{"compound": "a-SiO2 (4.1 OH/nm²)", "system": "tetrakis(dimethylamido)titanium adsorbed, in-plane cell area 1.45 nm², pressure of the gas 10 Pa", "method": "transition-state theory on optB88-vdW//r²SCAN+rVV10", "remark": "not checked against measurements; one patch of a glass that a learned potential made; the slab has a lower form", "log₁₀ of the equilibrium fractional surface coverage of the undissociated molecule at 250 °C, reactions excluded": -2.8}